Relaxed structures from a DFT study of Ni on Ga's site at the Ga core of the 90° Shockley partial in GaAs (F-43m)

They can include metastable forms and reference structures, such as a clean host or a free molecule. Learned potentials proposed many of the starting structures, and made any amorphous part.

The defect in the dipole's cell (As288Ga287Ni, net moment 3 μB), relaxed in r2SCAN:
576
Lattice="19.6274 -19.6999 0.0151 21.968 19.6999 -0.0305 0 0 16.0337" pbc="T T T"
As 20.434 -16.825 0.011
Ga 22.727 -15.996 0.012
As 15.681 -13.528 0.011
As 22.625 -13.539 0.008
Ga 18.003 -12.707 0.012
As 10.981 -10.247 0.022
As 17.97 -10.246 0.008
Ga 20.291 -9.432 0.006
As 20.326 -6.973 0.006
As 27.202 -6.992 -0.001
Ga 22.643 -6.152 0.002
Ga 29.506 -6.207 0.019
Ga 8.597 -6.109 0.017
Ga 15.704 -6.133 0.001
As 8.506 -3.651 0.017
As 22.765 -3.691 0
As 29.562 -3.748 0.012
Ga 3.808 -2.865 0.015
Ga 18.192 -2.863 0
Ga 25.084 -2.863 -0.007
As 18.534 -0.42 0.001
Ga 1.104 0.416 0.022
As 35.445 2.828 0.004
As 21.139 2.872 -0.004
Ga 23.469 3.709 -0.007
Ga 37.758 3.714 -0.012
Ga 16.612 3.753 0.001
As 30.602 6.108 0.031
As 16.708 6.186 0.007
As 23.581 6.164 -0.003
Ga 12.152 6.951 -0.007
Ga 19 6.991 -0.003
Ga 25.911 6.978 0.002
Ga 32.939 6.963 0
As 12.137 9.39 -0.007
As 19.021 9.437 0.002
As 25.947 9.439 -0.002
Ga 14.428 10.197 0.026
Ga 21.318 10.265 -0.006
Ga 28.273 10.265 0.011
As 21.279 12.719 -0.01
As 28.248 12.73 -0.006
Ga 16.685 13.46 -0.009
Ga 23.581 13.544 -0.012
As 23.471 15.999 -0.022
Ga 18.846 16.798 -0.02
As 3.445 -0.415 0.079
Ga 7.909 0.396 0.062
As 14.313 3.049 0.056
Ga 30.586 3.622 0.085
As 14.402 12.637 0.068
Ga 31.871 -3.018 0.215
Ga 13.891 0.644 0.279
As 32.428 -0.628 0.724
Ga 11.65 0.634 1.31
As 34.721 -0.617 1.742
Ga 12.179 -6.044 1.945
As 12.242 -3.561 1.855
As 28.791 -0.476 1.948
Ga 24.327 0.428 1.932
As 11.064 2.985 1.894
Ga 8.707 7.006 1.946
As 16.983 -16.814 2.012
Ga 19.289 -15.983 2.016
As 19.171 -13.531 2.013
As 26.047 -13.507 1.988
Ga 14.473 -12.74 2.016
Ga 21.478 -12.714 2.01
As 14.467 -10.257 2.01
As 21.441 -10.259 2.007
As 28.307 -10.262 1.988
Ga 30.618 -9.518 2
Ga 9.817 -9.384 2.03
Ga 16.803 -9.428 2.015
Ga 23.743 -9.434 2.007
As 30.606 -7.088 2.007
As 16.841 -6.96 2.019
As 23.77 -6.981 2.005
As 9.829 -6.892 2.017
Ga 26.075 -6.175 2.001
Ga 19.179 -6.149 2.012
As 5.023 -3.669 2.027
As 19.307 -3.689 2.016
As 26.167 -3.718 1.998
Ga 35.104 -3.037 2.008
Ga 21.644 -2.856 2.001
Ga 28.47 -2.935 2.012
Ga 14.684 -2.799 1.98
As 21.973 -0.408 1.984
Ga 17.499 0.418 2.03
Ga 39.27 0.432 1.972
As 4.242 2.871 2
As 17.708 2.873 1.998
As 24.635 2.875 1.986
Ga 34.155 3.577 2.009
Ga 20.011 3.699 2.001
Ga 27.007 3.672 1.997
Ga 6.497 3.752 1.963
Ni 13.234 3.796 1.989
As 13.266 6.112 1.994
As 27.088 6.141 2
As 34.102 6.078 1.995
As 20.125 6.154 2.001
Ga 29.436 6.948 2.041
Ga 15.542 6.958 2.006
Ga 22.432 6.987 2.002
As 15.572 9.401 2.024
As 22.47 9.445 2
As 29.463 9.435 2.014
Ga 17.862 10.229 2.007
Ga 24.785 10.272 2.001
As 17.827 12.679 2.006
As 24.759 12.733 1.995
Ga 20.111 13.519 1.996
Ga 27.078 13.571 2.001
As 20.001 15.974 1.984
Ga 22.281 16.815 1.981
As 21.955 19.272 1.986
Ga 32.89 -6.307 2.114
Ga 7.343 -2.791 2.064
As 15.208 -0.389 2.062
Ga 4.647 0.422 2.067
As 31.708 2.773 2.138
As 32.853 -3.875 2.239
As 7.03 -0.339 2.205
Ga 31.034 0.398 2.453
As 11.752 -0.351 3.633
Ga 11.186 -2.742 3.912
As 38.073 -0.43 3.914
Ga 27.646 0.406 3.903
Ga 35.691 0.416 3.88
As 14.244 2.89 3.897
Ga 9.882 3.807 3.908
As 9.85 6.235 3.943
As 20.442 -16.823 4.018
Ga 22.735 -15.995 4.022
As 15.677 -13.54 4.015
As 22.62 -13.544 4.015
Ga 18.001 -12.715 4.015
Ga 24.912 -12.724 4.007
As 10.982 -10.257 4.027
As 17.972 -10.256 4.013
As 24.866 -10.277 4.008
Ga 27.162 -9.481 3.996
Ga 13.306 -9.382 4.006
Ga 20.292 -9.439 4.011
As 20.329 -6.982 4.01
As 27.159 -7.047 4.005
As 13.325 -6.893 3.984
Ga 29.468 -6.339 4.01
Ga 22.642 -6.153 4.007
Ga 15.681 -6.103 4.02
Ga 8.673 -5.998 4.028
As 29.461 -3.923 4.001
As 36.234 -3.771 4.031
As 22.761 -3.697 4.002
As 15.779 -3.636 4.029
As 8.697 -3.491 4.032
Ga 3.782 -2.877 4.019
Ga 25.075 -2.875 3.998
Ga 18.162 -2.845 4.017
As 3.441 -0.422 4.019
As 25.347 -0.421 3.973
Ga 1.125 0.421 3.995
Ga 14.048 0.417 4.044
Ga 20.871 0.422 4.022
As 28.148 2.83 4.024
As 21.15 2.873 4.001
As 35.416 2.859 3.996
As 7.592 2.995 3.983
Ga 16.552 3.681 3.987
Ga 23.482 3.704 3.995
Ga 37.755 3.702 3.978
As 16.674 6.134 4.006
As 23.594 6.166 4
Ga 32.941 6.949 4.009
Ga 12.152 6.988 3.974
Ga 18.973 6.958 4.002
Ga 25.924 6.989 4.001
As 12.134 9.423 4.001
As 19.008 9.41 4.006
As 25.969 9.459 4.001
Ga 14.437 10.187 4.035
Ga 21.304 10.249 4.004
Ga 28.3 10.304 4.01
As 21.269 12.705 4
As 28.306 12.788 4
Ga 16.686 13.478 4.018
Ga 23.57 13.532 3.996
As 23.453 15.986 3.987
Ga 18.848 16.817 3.98
As 18.523 -0.403 4.073
Ga 30.569 3.614 4.132
As 30.596 6.101 4.073
As 14.421 12.617 4.077
Ga 31.669 -3.046 4.242
Ga 8.073 0.604 4.291
As 31.154 -0.64 4.77
Ga 10.309 0.601 5.336
As 28.851 -0.624 5.762
As 34.776 -0.48 5.927
Ga 39.248 0.421 5.929
As 10.94 2.925 5.902
As 16.96 -16.823 6.017
Ga 19.274 -15.995 6.021
As 19.162 -13.539 6.022
As 26.047 -13.506 6.024
Ga 14.51 -12.698 6.019
Ga 21.471 -12.723 6.02
As 21.432 -10.267 6.018
As 28.31 -10.262 6.001
As 14.486 -10.23 6.007
Ga 30.614 -9.498 6.023
Ga 9.817 -9.389 6.03
Ga 16.818 -9.419 6.016
Ga 23.734 -9.444 6.01
As 30.605 -7.064 6.035
As 16.855 -6.96 6.01
As 23.756 -6.994 6.013
As 9.828 -6.898 6.029
Ga 26.061 -6.205 6.01
Ga 19.189 -6.149 6.013
Ga 12.175 -6.046 6.007
As 26.127 -3.758 6.011
As 4.997 -3.699 6.015
As 19.318 -3.694 6.008
As 12.226 -3.558 6.004
Ga 28.426 -3.029 5.985
Ga 21.653 -2.863 6.009
Ga 35.077 -2.946 6.018
Ga 7.304 -2.81 6.015
As 21.988 -0.416 6.017
Ga 24.306 0.439 5.997
As 4.243 2.877 6.011
As 17.681 2.866 6.002
As 24.618 2.884 6.007
Ga 13.235 3.706 5.952
Ga 20.002 3.688 5.998
Ga 26.974 3.7 6.001
Ga 34.235 3.693 6.038
Ga 6.512 3.754 6.014
As 20.118 6.146 6.006
As 13.255 6.155 5.984
As 27.077 6.161 6.013
As 34.155 6.156 6.012
Ga 8.711 7 5.962
Ga 15.551 6.952 6.012
Ga 22.43 6.975 6.003
Ga 29.42 6.976 6.049
As 15.573 9.395 6.036
As 22.466 9.434 6.005
As 29.457 9.453 6.023
Ga 17.865 10.217 6.01
Ga 24.781 10.257 6.004
As 17.837 12.664 6.01
As 24.749 12.716 5.999
Ga 20.114 13.528 6.002
Ga 27.065 13.548 5.997
As 20.003 15.987 5.989
Ga 22.286 16.826 5.99
As 21.973 19.286 5.966
Ga 32.898 -6.296 6.091
Ga 14.637 -2.774 6.053
As 6.748 -0.401 6.097
Ga 4.469 0.414 6.056
Ga 17.321 0.422 6.068
As 32.866 -3.86 6.172
As 14.926 -0.323 6.195
As 31.908 2.826 6.152
Ga 32.549 0.443 6.46
As 10.198 -0.387 7.643
Ga 10.814 -2.773 7.914
As 25.507 -0.42 7.938
Ga 27.899 0.418 7.898
Ga 35.929 0.392 7.883
Ga 9.876 3.771 7.925
As 20.435 -16.824 8.026
Ga 22.729 -15.996 8.025
As 15.681 -13.528 8.028
As 22.625 -13.539 8.024
Ga 18.003 -12.706 8.029
Ga 24.909 -12.681 8.015
As 10.981 -10.248 8.039
As 17.97 -10.246 8.026
As 24.88 -10.237 8.015
Ga 13.315 -9.41 8.015
Ga 20.291 -9.432 8.023
Ga 27.185 -9.439 8.004
As 20.326 -6.973 8.023
As 27.202 -6.991 8.016
As 13.355 -6.937 7.99
Ga 22.643 -6.152 8.019
Ga 29.507 -6.208 8.033
Ga 8.595 -6.113 8.034
Ga 15.704 -6.133 8.017
As 36.226 -3.796 8.005
As 8.502 -3.657 8.034
As 15.831 -3.677 8.01
As 22.765 -3.691 8.017
As 29.563 -3.748 8.028
Ga 3.808 -2.864 8.032
Ga 18.191 -2.865 8.016
Ga 25.084 -2.863 8.01
As 18.532 -0.421 8.014
As 38.224 -0.436 7.966
Ga 1.104 0.416 8.039
Ga 20.853 0.423 7.999
As 35.446 2.829 8.021
As 7.633 2.878 8
As 21.135 2.872 8.009
As 28.184 2.858 7.983
As 14.358 3 8.003
Ga 23.467 3.709 8.008
Ga 37.759 3.714 8.005
Ga 16.639 3.75 8.012
As 30.602 6.108 8.048
As 9.842 6.204 7.961
As 16.709 6.185 8.019
As 23.58 6.163 8.013
Ga 12.14 6.975 7.987
Ga 19.002 6.99 8.013
Ga 25.91 6.977 8.018
Ga 32.939 6.963 8.017
As 12.134 9.406 8.002
As 19.022 9.436 8.018
As 25.946 9.438 8.015
Ga 14.43 10.201 8.04
Ga 21.318 10.264 8.01
Ga 28.271 10.263 8.027
As 21.279 12.719 8.007
As 28.246 12.727 8.011
Ga 16.686 13.462 8.007
Ga 23.581 13.544 8.004
As 23.471 16 7.995
Ga 18.847 16.799 7.996
As 3.445 -0.414 8.095
Ga 7.907 0.397 8.077
Ga 30.585 3.622 8.102
As 14.403 12.641 8.084
Ga 31.871 -3.018 8.232
Ga 13.887 0.62 8.286
As 32.428 -0.627 8.74
Ga 11.645 0.608 9.323
As 34.721 -0.616 9.758
As 12.241 -3.565 9.87
Ga 24.326 0.428 9.948
As 10.971 2.93 9.912
As 16.985 -16.813 10.029
Ga 19.292 -15.983 10.033
As 19.172 -13.531 10.03
As 26.047 -13.507 10.005
Ga 14.473 -12.739 10.033
Ga 21.479 -12.714 10.027
As 14.467 -10.257 10.027
As 21.442 -10.259 10.024
As 28.307 -10.26 10.005
Ga 30.616 -9.513 10.016
Ga 9.817 -9.384 10.047
Ga 16.802 -9.427 10.032
Ga 23.744 -9.434 10.023
As 30.606 -7.085 10.024
As 16.84 -6.958 10.036
As 23.771 -6.981 10.022
As 9.829 -6.893 10.034
Ga 26.076 -6.176 10.018
Ga 19.179 -6.149 10.028
Ga 12.179 -6.046 9.961
As 5.023 -3.668 10.044
As 19.306 -3.689 10.033
As 26.167 -3.718 10.015
Ga 35.104 -3.036 10.024
Ga 21.643 -2.856 10.018
Ga 28.471 -2.936 10.029
Ga 14.684 -2.805 9.996
As 28.791 -0.477 9.965
As 21.972 -0.407 10
Ga 17.501 0.412 10.047
Ga 39.271 0.433 9.989
As 4.241 2.872 10.017
As 17.715 2.869 10.018
As 24.632 2.875 10.003
Ga 34.156 3.577 10.026
Ga 20.017 3.7 10.019
Ga 27.006 3.672 10.014
Ga 6.495 3.753 9.977
Ga 13.211 3.821 9.985
As 27.087 6.141 10.017
As 34.102 6.078 10.012
As 13.271 6.238 10.015
As 20.127 6.154 10.018
Ga 8.705 7.008 9.961
Ga 15.575 6.982 10.025
Ga 22.434 6.988 10.018
As 15.581 9.418 10.041
As 22.471 9.446 10.017
As 29.462 9.435 10.031
Ga 17.869 10.239 10.024
Ga 24.785 10.273 10.018
As 17.83 12.687 10.023
As 24.76 12.733 10.012
Ga 20.115 13.523 10.013
Ga 27.078 13.571 10.018
As 20.003 15.977 10
Ga 22.283 16.817 9.998
As 21.956 19.274 10.003
Ga 32.89 -6.306 10.131
Ga 7.345 -2.791 10.081
As 15.211 -0.395 10.077
Ga 4.647 0.423 10.083
Ga 29.435 6.947 10.058
As 7.03 -0.338 10.222
As 31.708 2.773 10.155
As 32.854 -3.874 10.256
Ga 31.034 0.397 10.47
As 11.758 -0.359 11.653
Ga 11.192 -2.747 11.931
As 38.073 -0.429 11.931
Ga 27.646 0.405 11.919
Ga 35.691 0.416 11.897
Ga 9.861 3.802 11.94
As 20.444 -16.822 12.037
Ga 22.738 -15.994 12.041
As 15.677 -13.539 12.032
As 22.621 -13.544 12.032
Ga 18.001 -12.715 12.032
Ga 24.912 -12.723 12.025
As 10.982 -10.257 12.044
As 17.972 -10.256 12.03
As 24.867 -10.277 12.025
Ga 27.163 -9.481 12.015
Ga 13.305 -9.382 12.023
Ga 20.292 -9.439 12.028
As 20.329 -6.981 12.027
As 27.159 -7.047 12.022
As 13.324 -6.893 12.001
Ga 29.469 -6.341 12.03
Ga 22.642 -6.153 12.023
Ga 15.681 -6.102 12.039
Ga 8.673 -5.997 12.045
As 29.461 -3.924 12.019
As 36.235 -3.769 12.048
As 22.761 -3.697 12.019
As 15.778 -3.634 12.049
As 8.7 -3.49 12.048
Ga 3.783 -2.876 12.036
Ga 25.075 -2.875 12.015
Ga 18.162 -2.845 12.035
As 3.442 -0.421 12.036
As 25.347 -0.421 11.989
Ga 1.126 0.422 12.013
Ga 20.873 0.423 12.039
As 28.148 2.829 12.041
As 14.285 2.87 11.977
As 21.149 2.874 12.022
As 35.417 2.86 12.013
As 7.577 2.997 12.007
Ga 16.579 3.684 12.017
Ga 23.482 3.705 12.013
Ga 37.756 3.702 11.995
As 16.68 6.138 12.028
As 9.848 6.232 11.959
As 23.595 6.166 12.017
Ga 32.941 6.949 12.026
Ga 12.139 7.014 12.018
Ga 18.979 6.96 12.021
Ga 25.925 6.99 12.018
As 12.13 9.441 12.025
As 19.01 9.413 12.023
As 25.969 9.46 12.018
Ga 21.306 10.25 12.021
Ga 28.3 10.304 12.027
As 21.27 12.706 12.017
As 28.306 12.788 12.016
Ga 16.687 13.48 12.035
Ga 23.571 13.533 12.013
As 23.454 15.987 12.004
Ga 18.849 16.819 11.997
As 18.525 -0.403 12.091
Ga 14.056 0.399 12.066
Ga 30.569 3.614 12.149
As 30.596 6.101 12.09
Ga 14.439 10.191 12.054
As 14.422 12.621 12.095
Ga 31.669 -3.046 12.26
Ga 8.072 0.607 12.307
As 31.154 -0.641 12.787
Ga 10.31 0.601 13.346
As 28.851 -0.624 13.779
As 34.775 -0.481 13.944
Ga 39.248 0.42 13.946
As 10.946 2.923 13.922
As 16.961 -16.823 14.034
Ga 19.274 -15.995 14.038
As 19.162 -13.539 14.039
As 26.046 -13.505 14.043
Ga 14.51 -12.698 14.036
Ga 21.471 -12.723 14.038
As 21.432 -10.267 14.035
As 28.31 -10.263 14.02
As 14.485 -10.23 14.024
Ga 9.818 -9.388 14.047
Ga 16.818 -9.419 14.033
Ga 23.735 -9.444 14.027
As 16.855 -6.959 14.027
As 23.756 -6.994 14.03
As 9.829 -6.897 14.046
Ga 26.061 -6.205 14.028
Ga 19.189 -6.149 14.03
Ga 12.176 -6.045 14.026
As 26.127 -3.757 14.027
As 4.999 -3.698 14.032
As 19.318 -3.694 14.025
As 12.229 -3.557 14.025
Ga 28.426 -3.029 14.003
Ga 21.653 -2.862 14.026
Ga 35.077 -2.946 14.035
Ga 7.306 -2.809 14.031
As 21.988 -0.416 14.034
Ga 24.306 0.439 14.014
As 4.243 2.877 14.035
As 17.684 2.867 14.032
As 24.619 2.884 14.025
Ga 13.239 3.71 14.003
Ga 20.004 3.689 14.025
Ga 26.975 3.7 14.018
Ga 6.511 3.755 14.04
As 20.121 6.148 14.026
As 13.256 6.159 14.007
As 27.077 6.161 14.03
As 34.155 6.156 14.028
Ga 8.711 6.998 13.981
Ga 15.553 6.954 14.035
Ga 22.432 6.976 14.021
As 22.467 9.435 14.023
As 29.457 9.453 14.039
Ga 17.866 10.218 14.028
Ga 24.782 10.258 14.022
As 17.838 12.665 14.026
As 24.75 12.717 14.016
Ga 20.114 13.528 14.018
Ga 27.066 13.549 14.014
As 20.003 15.987 14.006
Ga 22.286 16.826 14.007
As 21.973 19.286 13.982
Ga 30.614 -9.498 14.051
As 30.605 -7.064 14.058
Ga 32.898 -6.296 14.109
Ga 14.64 -2.769 14.078
As 6.75 -0.399 14.113
Ga 4.47 0.414 14.074
Ga 17.327 0.423 14.088
Ga 34.235 3.693 14.055
Ga 29.42 6.976 14.066
As 15.573 9.397 14.054
As 32.866 -3.861 14.19
As 14.935 -0.315 14.22
As 31.908 2.826 14.168
Ga 32.549 0.443 14.477
As 10.203 -0.373 15.661
Ga 10.819 -2.763 15.935
Ga 27.899 0.418 15.914
Ga 35.928 0.392 15.9
Ga 9.892 3.769 15.949
Ga 24.908 -12.681 16.034
As 24.88 -10.237 16.033
Ga 13.315 -9.41 16.032
Ga 27.184 -9.44 16.023
As 13.355 -6.937 16.009
As 36.226 -3.798 16.022
As 15.832 -3.676 16.03
As 25.507 -0.42 15.955
As 38.224 -0.437 15.983
Ga 20.854 0.424 16.017
As 7.644 2.876 16.025
As 28.185 2.858 15.999
As 9.845 6.202 15.98
